DFT results

We ran r2SCAN+rVV10 with PBEsol's Born charges and ε∞ on perovskite-type CaTiO3 incorporating 1 Sc on the Ti sublattice and 1 H in the interstices per 8 formula units (lowest-energy configuration found, zero stress, space group P1, pseudocubic axes a ≤ b ≤ c, single-domain response at 0 K and constant strain) (remark: this method missed its lab check; the cell is polar, so this may be a frozen ferroelectric's response; r2SCAN+rVV10 overestimates undoped CaTiO3's permittivity) and found that its mean static permittivity is 101, its static permittivity along a is 92.1, its static permittivity along b is 154 and its static permittivity along c is 55.5.